Simulation summary

| Formula | Symmetry | System | Method | Remark | Surface energy [J/m²] |
|---|---|---|---|---|---|
| InGa4PSb4 | Cm, no. 8 | (010) slab, thickness t = 4.3 Å | SevenNet-0 (machine-learned potential) | - | 0.3 |
| ZrTiSi2 | P21/m, no. 11 | (010) slab, thickness t = 7.4 Å | PET-OMAD-S (machine-learned potential) | - | 2.0 |
| In4AlP5 | R3m, no. 160 | (11-20) slab, thickness t = 6.2 Å | GGA-PBE | - | 0.7 |
| Ag2CuSn | Pmn21, no. 31 | (100) slab, thickness t = 4.6 Å | PET-OMat-S (machine-learned potential) | - | 0.6 |
| Li2RhGa | F-43m, no. 216 | (110) slab, thickness t = 8.4 Å | MACE-MPA-0 (machine-learned potential) | - | 0.9 |
| B3 aluminium arsenide | - | (110) slab, thickness t = 8.1 Å | r2SCAN meta-GGA | - | 0.9 |
| PtPdNi2 | Pmmm, no. 47 | (110) slab, thickness t = 8.7 Å | DFT-LDA | doubtful: it includes the strain energy of another functional's geometry | 2.1 |
| MnP-type palladium monogermanide | - | (100) slab, thickness t = 8.6 Å | GGA-PBE | doubtful: it includes the strain energy of another functional's geometry | 1.2 |